First-principles data

r2SCAN meta-GGA gives Ca$_{3}$IrIn$_{3}$Sn$_{2}$(11-20) (P-62m) (terminated by 2 In, with IrSn$_{2}$ beneath) an electron work function of 4.36 eV.
r2SCAN meta-GGA predicts that CaCr$_{2}$Al$_{10}$(100) (P4/nmm) (terminated by 4 Al, with 4 Al and CrAl beneath) has an electron work function of 4.15 eV.
r2SCAN meta-GGA predicts that MnGa$_{3}$(111) (P4$_{2}$/mnm) (Ga-terminated, with 2 Ga beneath) has an electron work function of 4.31 eV.
r2SCAN meta-GGA gives PrCuCd(10-10) (P-62m) (PrCuCd-terminated, with Cd beneath) an electron work function of 3.21 eV.